Computed values

When a Pb substitutional on In (Pb(In)) (4-fold site) in Au2CuIn2Sn (P-4m2) (1-in-8 replacement) is calculated with DFT (PBEsol), the density of electronic states g(E) within roughly 0.4 eV on either side of the Fermi level is 0.375 states/eV per atom.

We ran SCAN+rVV10 on a nanosheet of ordered W0.5Mo0.5STe (P2/m) (1L) (remark: doubtful: it includes the strain energy of another functional's geometry) and found that its formation energy per atom is -0.42 eV/atom.

When a P substitutional on O (P(O)) (site 1 of 2) in minium (Pb3O4) (1-in-16 replacement) is calculated with DFT (LDA), the calculated occupied-unoccupied gap is 0.179 eV.

We ran evGW@r2SCAN on Na2Li4W3O12 (P-1) (remark: doubtful: the k-mesh, or the interpolation on it, may be too coarse) and found that its calculated energy band gap is 7.84 eV.

We ran hybrid DFT (HSE06) on a neutral Rb self-interstitial (Rb(i)) in RbKSe5 (Cm) (28-atom supercell) and found that its calculated occupied-unoccupied gap is 0.000 eV.

When the (11-20) surface of RhAl3 (P63/mmc) (8.5 Å film) is calculated with HISS (remark: doubtful: it includes the strain energy of another functional's geometry), the specific surface energy is 1.43 J m-2.

When a Cd substitutional on Mg (Cd(Mg)) in MgY4Ga3 (P4/mmm) (1-in-4 replacement) is calculated with OFR2, the density of electronic states g(E) within roughly 0.4 eV on either side of the Fermi level is 0.554 states/eV per atom.

When a B substitutional on O (B(O)) in SrLa2AlO (P2/m) (1-in-6 replacement) is calculated with DFT (PBEsol), the density of electronic states g(E) within roughly 0.4 eV on either side of the Fermi level is 0.696 states/eV per atom.